DFT results

Crystal & Functional & Shortest bond from adsorbate Mo to surface Mo [Å] & Nearest-neighbour O_ads–Mo_surf distance [Å] & Longest Mo-O bond length in the adsorbate [Å] & Intra-adsorbate O–H bond length [Å] \\
\hline
MoO(OH)_ads on molybdenum (110) & rev-vdW-DF2 & 2.40 & 2.09 & 2.13 & 0.97 \\